LAK gives Mn₂SeTe (R3m, #160) (spins ferromagnetic) (remark: doubtful: it includes the strain energy of another functional's geometry) an E_form of -0.71 eV/atom.

CHGNet 0.3.0 (machine-learned potential) predicts that Mo₃Cr₃Si₂ (R32, #155) (-3% uniaxial strain along [0001]) has a volume per atom of 13.3 A^3/atom.

WC gives Sr₂ZrRuO₆ (C2/m, #12) (-2.4% uniaxial strain along [001]) a net magnetization of 0.20 μB/atom.

LDA predicts that Ba₂OsAlSe₆ (Fm3̄m, #225) has an electronic DOS in a window of about ±0.2 eV centered on the Fermi energy of 1.011 states/eV per atom.

r2SCAN predicts that TaN (P63/mmc) (-4.5% biaxial strain in the (0001) plane) has a theoretical VBM–CBM gap of 0.00 eV. In the lab, unstrained TaN (ε, hexagonal B35) shows a band gap of 0 eV (a metal, no gap).

PBEsol predicts that Ba₃ZrTi₂O₉ (P4/mmm, #123) (-3.6% biaxial strain in the (001) plane) has an out-of-plane strain normal to (001) of 2.428 %.

PBE gives ZnSiN₂ (R3m, #160) (-0.75% uniaxial strain along [11-20]) a theoretical minimum direct band gap of 0.732 eV.

r2SCAN+rVV10 gives SnWTe₄ (P6̄m2, #187) (-3% biaxial strain in the (0001) plane) an electronic DOS in a window of about ±0.2 eV centered on the Fermi energy of 0.405 states/eV per atom.